Computed values

Formula  Case  Functional  Remark  EKS − E_CBM for the filled defect level, q = -1 [eV]
O vacancy occupied by a single H atom in a-InGaZnO4  average, 3 sites, each with 1 Ga + 2 Zn around it  HSE  a learned potential made the glass; not checked against measurements; leaves out levels buried in the valence band; some of its traps are shallow in r2SCAN, and may ionise in a larger cell  -0.91